Within PBEsol + transition-state theory with r²SCAN vibrations, ZrAl in Cmcm (0.2 at.% excess Al) (remark: the same calculation in r2SCAN missed its lab check on diffusion in compounds; a lower path may exist) is found to have a Arrhenius activation energy at 300 °C of the net-transport (not tracer) diffusivity of Al (along b) of 3.46 eV, a log10 of the net-transport (not tracer) diffusivity of Al in cm²/s at 100 °C (along b) of -47.5, a log10 of the net-transport (not tracer) diffusivity of Al in cm²/s at 300 °C (along b) of -31.2 and a log10 of the net-transport (not tracer) diffusivity of Al in cm²/s at 400 °C (along b) of -26.7.
Within PBE0-D3(BJ), the gas-phase reaction CdI2 → CdI + I is found to have a bond dissociation enthalpy at 298 K of 275.7 kJ/mol and a reaction entropy at 298 K and 1 bar of 138 J/(mol K).
Within r²SCAN+rVV10, monoclinic (P21/c) HfO2 with Ce on 6.25% of the cation sites (clamped to the polar phase's (111) plane at +2% biaxial strain, in its own lowest orientation, one quasi-random Hf30Ce2O64 cell) is found to have a mean Bader charge of Ce of 2.41 e, a mean Bader charge of Hf of 2.72 e and a mean Bader charge of O of -1.35 e.
An O vacancy (charge +1; the missing O was bonded to 2 In and 2 Zn; nearest metals In at 1.7 Å, Zn at 2.0 Å, Zn at 2.3 Å, Ga at 3.0 Å and In at 3.1 Å) in amorphous InGaZnO_x (In/Ga/Zn molar ratio 1/1/4) was studied in r²SCAN (remark: not checked against measurements; a learned potential made the glass; this form is never the stable one in HSE06), where its standard deviation of the whole ESR pattern from In, Ga and H hyperfine splittings equals 239.6 mT, its standard deviation of the whole ESR pattern from In, Ga and H hyperfine splittings (without the nucleus that adds most) equals 10.0 mT and its participation ratio of the spin (as a share of a cell of about 160 atoms) equals 0.071.
a free-standing (001) film of 10 cation layers cut from rutile (P42/mnm) TiO2 (at -2% biaxial strain, bare) was studied in r²SCAN+rVV10 (remark: not checked against measurements), where its mean cation Bader charge in cation layer 7 (counted from the face with the higher vacuum level) equals 2.35 e, its mean cation Bader charge in cation layer 8 (counted from the face with the higher vacuum level) equals 2.33 e, its mean cation Bader charge in cation layer 9 (counted from the face with the higher vacuum level) equals 2.32 e and its mean cation Bader charge in cation layer 10 (counted from the face with the higher vacuum level) equals 2.22 e.
Within PBE0-D3(BJ)//ωB97X-D3(BJ), gaseous NbCl4⁻ (triplet, anion of: niobium tetrachloride) (remark: the singlet is spin-contaminated, so the true gap is probably about twice this) is found to have an electronic energy of the singlet relative to the triplet of 0.37 eV.
Within PBEsol ΔSCF on r²SCAN geometries, a F substitutional on O (F_{O}) in alpha-quartz SiO2 (charge +1, atom: O with 2 Si at 1.58 to 1.64 Å, 2.6 Å from the defect) (remark: such values missed their lab check) is found to have a core-level O 1s binding-energy shift (relative to the perfect crystal) of 1.51 eV.
interstitial H in non-crystalline In-Ga oxide of metal ratio In:Ga = 2:1 (180-atom supercell, sample 4) was studied in HSE06 + transition-state theory with r²SCAN prefactors (remark: a learned potential made the glass; the activation energy is too high, to judge by measurements), where its activation energy of the defect's diffusivity (charge +1, 100 to 400 °C) equals 1.20 eV and its log10 of the diffusivity's Arrhenius prefactor in cm²/s (charge +1, 100 to 400 °C) equals -1.9.